When V3HfO8 (P2/m) is calculated with GGA-PBEsol, the electronic DOS in a window of about ±0.4 eV centered on the Fermi energy is 0.522 states/eV per atom, the spin polarization near E_F is 96.24 % and the max. atomic spin moment m_s is 1.073 μB.
When AuK2F4 (C2/m) (P2/c starting geometry) is calculated with GGA-PBE (remark: doubtful), the length of lattice vector c is 6.660 Å and the shortest distance between gold and a neighbouring atom is 2.050 Å.
When GaIn2P2As (Imm2) is calculated with HSE06@PBE, the calculated VBM–CBM gap is 1.25 eV.
We ran GGA-PBE on BiLa2FeO6 (R-3) ([1-100] axis strained uniaxially by -1.6%) and found that its total magnetic moment per atom is 0.50 Bohr magnetons per atom.